Computed values

We ran DD-RSH-CAM on an interstitial gold atom (Auᵢ) in rhombohedral germanium telluride and found that its d_min(Au–Ge), q = -1 is 2.46 angstrom.